Computed values

SnBiSbTe4 (C2/m), two-dimensional crystal, 1-layer by r2SCAN meta-GGA (remark: doubtful: it includes the strain energy of another functional's geometry) -> formation energy per atom -0.2 eV atom⁻¹
PtNiGeSi (P21/m), neutral Pt vacancy, 32-atom cell, from the pure elements by PET-OMat-S (machine-learned potential) -> defect formation enthalpy ΔH_f 2.0 eV
ordered Mg0.2Cd0.8Se (I-4m2) by DFT (PBEsol) -> cell volume per atom 28 Å³ per atom
SnSeS (P1), two-dimensional crystal, 2 monolayers by revPBE+D3(BJ) (remark: doubtful) -> VBM depth below vacuum 6.3 eV
ScSnSe2I (I-4m2), In substituting for Sn, 1 in 5 by DFT (PBEsol) -> calculated largest spacing between adjacent energy levels near the Fermi level 0.387 eV, calculated HOMO-LUMO gap 0.000 eV
La3Y3Nb2O14 (C2) by WC -> calculated band-gap energy 2.9 eV
ordered In0.6Ga0.4P0.8As0.2 (R3m), (11-20) facet, 4.1 Å thin film by DFT (PBEsol) -> calculated band-gap energy 1.8 eV
α-HgI2, two-dimensional crystal, 1-layer by PBE+D3(BJ) -> conduction band minimum below the vacuum level 4.3 eV
ordered Cd0.5Hg0.5S0.5Se0.5 (P3m1), (11-20) facet, 8.6 Å thin film by HSE06+D3(BJ) -> calculated band-gap energy 2.0 eV
Sc4Al3Ru (Im-3m) by DFT (PBE) -> cell volume per atom 19 Å³ per atom
YSc4N5 (C2/m), (100) facet, 18.8 Å thin film by rev-vdW-DF2 -> conduction band minimum below the vacuum level 3.8 eV
NbMoTe4 (P-6m2), neutral vacant Te site (next to 3 Nb), 24-atom supercell, referenced to the pure elements by optB88-vdW (remark: doubtful: it includes the strain energy of another functional's geometry) -> defect formation enthalpy ΔH_f 1.9 eV